Formula, Space group, System, Method, Remark, Result
Pb2SnSe2Te, Imm2, "(010) surface, 12.4 Å film", PBEsol, -, surface energy σ 0.18 J m⁻²
InSn, P4/mmm, "(110) surface, 7.0 Å film", LDA, doubtful: it includes the strain energy of another functional's geometry, surface energy σ 0.61 J m⁻²
Al2Ni, "C2/m, no. 12", "(100) face, t_film = 18.9 Å", PBEsol, -, average nearest-neighbor distance 2.485 Å; height difference between the highest and lowest nuclei in the film 17.29 Å; closest atom–atom distance 2.446 Å
ordered In0.4Al0.6P, "Imm2, no. 44", -, HSE06, -, calculated smallest direct gap 1.931 eV
VSnO4, Cmmm, -, PBEsol, -, lattice parameter a 6.498 Å; lattice constant b 6.530 Å; lattice constant c 3.100 Å; crystal density 5.899 g/cm^3; average nearest-neighbor distance 1.942 Å; closest atom–atom distance 1.891 Å
BiSbTe3, P2/m, -, LDA, -, B_0 44 GPa
GaInAsSb, "R3m, no. 160", -, PBEsol+D3, -, average DOS within approximately ±0.2 eV of the Fermi level 0.115 states/eV per atom
Zn2Hg2CdTe5, "Imm2, no. 44", "Va_Zn^{×} defect (site 1 of 2), relative to the pure elements, supercell of 30 atoms", PW91, doubtful: it includes the strain energy of another functional's geometry, ΔE_f 1.86 eV